Simulation summary

| Formula | Symmetry | System | Method | Remark | Work function [eV] |
|---|---|---|---|---|---|
| rhombohedral Ru5Ni | R32, No. 155 | (10-10) surface plane, 8.0 Å film | BEEF-vdW | - | 4.7 |
| TaPt2 | - | (001) surface slab, about 10 Å thick, with Ni for the outermost Pt | DFT-HSE06 | - | 4.5 |
| HfMnIr2 | Fm-3m | (110) surface, 8.9 Å film | DFT-r2SCAN | - | 4.5 |
| Ni2Cu7 | P-31m | (10-10) surface, 7.5 Å film | DFT-HSE06 | - | 4.0 |
| Nb4AuSiC2 | P-6m2 | (11-20) surface, 7.9 Å film | DFT-HSE06 | - | 4.0 |
| tetragonal HfZr2Ga2 | P4/mbm, No. 127 | (100) surface plane, 3.6 Å film | DFT-r2SCAN | - | 3.8 |
| monoclinic ZrTiN | C2/m, No. 12 | (001) surface plane, 4.9 Å film | DFT-r2SCAN | - | 3.8 |
| hexagonal IrZn2Ge | P63/mmc, No. 194 | (0001) surface plane, 12.3 Å film | r2SCAN+rVV10 | - | 3.9 |
| hexagonal Sc2TiB6 | P6/mmm, No. 191 | (10-10) surface plane, 9.3 Å film | DFT-PBEsol | - | 3.7 |
| Rh2B | Pnma | (010) surface, 5.7 Å film | HISS+SOC | - | 4.9 |
| tetragonal SrAu5Zn | I-4m2, No. 119 | (100) surface plane, 7.1 Å film | DFT-r2SCAN | - | 4.5 |
| hexagonal SrCuGe | P63/mmc, No. 194 | (11-20) surface plane, 4.1 Å film | DFT-PBEsol | - | 3.5 |
| rhombohedral Ag4CuS2 | R-3m, No. 166 | (0001) surface plane, 14.2 Å film | vdW-DF3-opt2 | - | 4.9 |
| rhombohedral Fe3Ge2 | R-3m, No. 166 | (10-11) surface plane, 16.7 Å film | DFT-r2SCAN | doubtful | 4.6 |
| orthorhombic TiW2AgAl5 | Fmm2, No. 42 | (010) surface plane, 20.2 Å film | SG4 | - | 4.4 |
| MoIr | - | (110) surface slab, about 10 Å thick ({100} on the underlying cubic axes) | PBEsol+SOC | - | 4.7 |